Within DFT-PBE, monoclinic Ta-W-Ag compound Ta₃W₄Ag (Pm, No. 6) (at p = 15 GPa) is found to have a maximum distance from Ta to its first-shell neighbors of 3.204 angstrom and a dilatation ΔV/V of -5.599 %.
ScTaO4 (Cmmm) (-1% biaxial strain in the (100) plane) was studied in DFT-PBEsol, where its maximum distance from Ta to its first-shell neighbors equals 2.003 angstrom and its (100) out-of-plane strain equals 0.367 %.
Within DFT-PBE, monoclinic TaSi₃C₄ (Cm, No. 8) (+1% biaxial strain parallel to (100)) is found to have a maximum distance from Ta to its first-shell neighbors of 2.729 angstrom and a (100) out-of-plane strain of -0.689 %.
Within DFT-r2SCAN, monoclinic tantalum tungsten nitride (TaWN₂) (Cm, No. 8) (-1.6% biaxial strain parallel to (001)) is found to have a maximum distance from Ta to its first-shell neighbors of 2.072 angstrom and a (001) out-of-plane strain of 1.222 %.
orthorhombic Ti-Ta-W-Al compound Ti₂TaWAl₈ (Imm2, No. 44) (uniaxial [100] strain of +1.5%) was studied in DFT-PBEsol, where its maximum distance from Ta to its first-shell neighbors equals 3.097 angstrom and its average strain perpendicular to the loading direction equals -0.431 %.
orthorhombic titanium tantalum molybdenum silicide (Ti₂TaMoSi₄) (Pmm2, No. 25) was studied in DFT-PBE, where its maximum distance from Ta to its first-shell neighbors equals 3.029 angstrom.
Within DFT-r2SCAN, orthorhombic tantalum niobium carbide (Ta₂Nb₃C₅) (Immm, No. 71) (uniaxial [100] strain of -1.5%) is found to have a maximum distance from Ta to its first-shell neighbors of 2.243 angstrom and an average strain perpendicular to the loading direction of 0.350 %.
orthorhombic hafnium zirconium tantalum oxide (Hf₂ZrTaO₈) (Pmm2, No. 25) was studied in DFT-PBE, where its maximum distance from Ta to its first-shell neighbors equals 2.049 angstrom.
Within PBE+D3(BJ), orthorhombic tantalum tungsten molybdenum sulfide (Ta₂WMoS₈) (Pmm2, No. 25) is found to have a maximum distance from Ta to its first-shell neighbors of 2.463 angstrom.
orthorhombic tantalum niobium phosphide (TaNb₅P₆) (Imm2, No. 44) was studied in DFT-PBE, where its maximum distance from Ta to its first-shell neighbors equals 2.549 angstrom.
orthorhombic sodium tantalum niobium oxide (Na₂TaNbO₆) (Amm2, No. 38) (uniaxial [010] strain of +2.4%) was studied in DFT-PBE, where its maximum distance from Ta to its first-shell neighbors equals 2.108 angstrom and its average strain perpendicular to the loading direction equals -0.628 %.
Within DFT-PBE, Ta6CAsN4 (Pm) (+3% uniaxial strain along [100]) is found to have a maximum distance from Ta to its first-shell neighbors of 2.501 angstrom and an average strain perpendicular to the loading direction of -0.907 %.
monoclinic tantalum niobium nitride (TaNb₅N₆) (Cm, No. 8) (+3% biaxial strain parallel to (001)) was studied in DFT-PBE, where its maximum distance from Ta to its first-shell neighbors equals 2.266 angstrom and its (001) out-of-plane strain equals -1.822 %.
Within DFT-r2SCAN, V2HfTa2C5 (Immm) (+0.8% biaxial strain in the (010) plane) is found to have a maximum distance from Ta to its first-shell neighbors of 2.291 angstrom and a (010) out-of-plane strain of -0.329 %.
orthorhombic zirconium tantalum tungsten silicide (ZrTaW₂Si₈) (C222, No. 21) (uniaxial [100] strain of -1%) was studied in DFT-PBEsol, where its maximum distance from Ta to its first-shell neighbors equals 3.240 angstrom and its average strain perpendicular to the loading direction equals 0.225 %.
Within DFT-PBE, orthorhombic tantalum vanadium oxide (TaVO₅) (Pmn2₁, No. 31) (-1.5% biaxial strain parallel to (100)) is found to have a maximum distance from Ta to its first-shell neighbors of 2.106 angstrom and a (100) out-of-plane strain of 1.173 %.
TiTaAl4 (Imma) (+2.4% biaxial strain in the (100) plane) was studied in DFT-PBEsol, where its maximum distance from Ta to its first-shell neighbors equals 3.107 angstrom and its (100) out-of-plane strain equals -1.811 %.
Within DFT-PBEsol, AlTaO4 (Pbcn) (+1% uniaxial strain along [010]) is found to have a maximum distance from Ta to its first-shell neighbors of 2.084 angstrom and an average strain perpendicular to the loading direction of -0.290 %.
Within DFT-PBEsol, orthorhombic Ta₂SiGe (Pmm2, No. 25) (uniaxial [010] strain of +1%) is found to have a maximum distance from Ta to its first-shell neighbors of 3.159 angstrom and an average strain perpendicular to the loading direction of -0.412 %.
Within DFT-PBEsol, monoclinic tantalum niobium nitride (Ta₂NbN₃) (Cm, No. 8) (+2% biaxial strain parallel to (001)) is found to have a maximum distance from Ta to its first-shell neighbors of 2.265 angstrom and a (001) out-of-plane strain of -1.094 %.
Within DFT-PBE, monoclinic lithium tantalum niobium oxide (Li₂TaNbO₆) (C2, No. 5) (-1.5% biaxial strain parallel to (001)) is found to have a maximum distance from Ta to its first-shell neighbors of 2.040 angstrom and a (001) out-of-plane strain of -0.698 %.
Within PBE+D3(BJ), monoclinic SbTaS₄ (Cm, No. 8) (at p = 1.5 GPa) is found to have a maximum distance from Ta to its first-shell neighbors of 2.497 angstrom and a dilatation ΔV/V of -4.061 %.
Within DFT-PBEsol, orthorhombic vanadium tantalum oxide (VTaO₄) (Cmmm, No. 65) (at p = 20 GPa) is found to have a maximum distance from Ta to its first-shell neighbors of 1.973 angstrom and a dilatation ΔV/V of -7.135 %.
Within DFT-PBEsol, orthorhombic tantalum oxide (Ta₂O₅) (Cmmm, No. 65) (-3.6% biaxial strain parallel to (001)) is found to have a maximum distance from Ta to its first-shell neighbors of 2.117 angstrom and a (001) out-of-plane strain of 0.406 %.